Calculated properties

1. Pb$_2$K$_2$TeSe$_2$ (#24): r2SCAN+rVV10 ΔH$_f$ -0.86 eV/atom
2. HfNi3H4 (R3m): r2SCAN meta-GGA atomic volume 8.0 Å3/atom
3. Co$_2$Ta$_3$SiC (#227): r2SCAN meta-GGA (remark: the magnetic order is undecided) net magnetic moment μ 0.29 μB/atom
4. Ca2HgWO6 (P21/c): r2SCAN meta-GGA ΔH$_f$ -2.41 eV/atom
5. beryllium aluminate (#227): DFT (PBE) bulk modulus B$_0$ 205 GPa [observed: BeAl2O4 (olivine, Pnma): bulk modulus 242 GPa (single crystal, 300 K, isothermal, K' fixed at 4, natural sample, high-pressure X-ray diffraction)]
6. ordered Ta$_{0.5}$Nb$_{1.5}$S (#99): r2SCAN+rVV10 atomic volume 17.0 Å3/atom
7. sodium aluminate (#152): r2SCAN meta-GGA net magnetic moment μ 0.00 μB/atom
8. FeHfF6 (P-1): r2SCAN meta-GGA ΔH$_f$ -3.42 eV/atom
9. AlCa$_4$AsS$_4$ (#156): r2SCAN meta-GGA theoretical band gap 2.16 eV
10. MnFeH2 (P4/mmm): r2SCAN meta-GGA net magnetic moment μ 1.44 μB/atom
11. Ac$_2$GdO$_4$Br (#123): r2SCAN+rVV10 theoretical band gap 2.46 eV
12. CoLi$_2$O$_3$ (#70): HSE06 hybrid DFT maximum on-site magnetic moment 0.92 Bohr magnetons, saturation magnetisation μ_0M_s 0.12 T, energy gain of the FM state over the most stable alternative spin configuration -3 meV per magnetic atom
13. MgLi$_2$SiSe$_4$ (#121): r2SCAN+rVV10 net magnetic moment μ 0.00 μB/atom
14. Co2IrPd2 (Immm): r2SCAN meta-GGA net magnetic moment μ 1.12 μB/atom
15. ZnCuPt$_2$ (#225): r2SCAN meta-GGA net magnetic moment μ 0.00 μB/atom
16. Ag$_2$Li$_4$Sb$_4$S$_9$ (#12): r2SCAN meta-GGA density ρ 3.88 g/cm³, cohesion energy 3.18 eV/atom
17. V$_2$InNa$_3$O$_8$ (#12): HSE06 hybrid DFT theoretical minimum vertical gap between the valence and conduction bands 5.08 eV
18. Rh$_2$SrGeAs (#107): DFT (PBEsol) net magnetic moment μ 0.00 μB/atom
19. VMn$_2$F$_6$ (#136): r2SCAN+U+rVV10 largest altermagnetic band splitting 0.04 eV, average AM spin splitting 0.009 eV, energy of the lowest non-altermagnetic order relative to the lowest altermagnetic order 3.9 meV per magnetic atom
20. Na3Ir4Pd2B6 (C222): r2SCAN meta-GGA ΔH$_f$ -0.35 eV/atom
21. MnNbSi (#189): DFT (PBE) density ρ 6.97 g/cm³, signed distance to the hull of all other phases (positive above) 16 meV/atom, cohesion energy 5.73 eV/atom, DOS(E$_F$) 0.58 per eV per atom
22. BaRbCl$_3$ (#62): DFT (PBE) density ρ 3.15 g/cm³, signed distance to the hull of all other phases (positive above) 38 meV/atom, cohesion energy 3.73 eV/atom
23. calcium diazenide (#139): r2SCAN meta-GGA ΔH$_f$ -0.65 eV/atom
24. Bh PtCo (#187): r2SCAN meta-GGA net magnetic moment μ 1.18 μB/atom [observed: PtCo (CuAu type, P4/mmm): saturation moment per atom 1 μB (0 K, ordered state)]
25. ZrYbF$_6$ (#225): HSE06 hybrid DFT theoretical band gap 1.95 eV
26. BaV3S6Cl2 (P321): r2SCAN+rVV10 modulus of rigidity 15 GPa, tensile modulus 39 GPa
27. FLiBe (#227): G0W0@r2SCAN offset of the lowest direct bandgap above the fundamental bandgap in one-shot GW before excitonic corrections 0.00 eV
28. CmTaO4 (C2/c): r2SCAN meta-GGA maximum on-site magnetic moment 6.44 Bohr magnetons, saturation magnetisation μ_0M_s 0.00 T, energy gain of the FM state over the most stable alternative spin configuration -8 meV per magnetic atom
29. Pb$_3$SI$_3$Br (#11): DFT (PBE) density ρ 6.11 g/cm³, signed distance to the hull of all other phases (positive above) 18 meV/atom, cohesion energy 2.83 eV/atom
30. Pb2MgWO6 (C2): r2SCAN meta-GGA theoretical band gap 2.60 eV
31. Te$_2$S$_7$ (#5): r2SCAN+rVV10 (remark: the crystal is unstable) energy released on O$_2$ uptake 3.71 eV per molecule
32. Pt$_8$B (#225): r2SCAN meta-GGA net magnetic moment μ 0.00 μB/atom